Calculated properties

copper (Cu) (Fm-3m), cleavage through a sheet of Li on Cu sites in the (111) plane, Li areal density 4.52 nm⁻², i.e. 1 per 4 in-plane primitive cells, uncharged cell, interlayer spacing 2.06 Å at the cut / RPBE on rescaled r2SCAN geometries (remark: the same calculation in r2SCAN missed its lab check) / E_seg per Li atom (bulk → relaxed cleavage surface, negative values weaken cohesion) -0.20 eV / relative change in relaxed cleavage energy compared with the pristine crystal -6.0 %
ruthenium (Ru) (P6₃/mmc), cleavage through a sheet of Li on Ru sites in the (0001) plane, Li areal density 3.95 nm⁻², i.e. 1 per 4 in-plane primitive cells, uncharged cell, interlayer spacing 2.13 Å at the cut / RPBE on rescaled r2SCAN geometries (remark: the same calculation in r2SCAN missed its lab check) / E_seg per Li atom (bulk → relaxed cleavage surface, negative values weaken cohesion) -1.17 eV / relative change in relaxed cleavage energy compared with the pristine crystal -14.9 %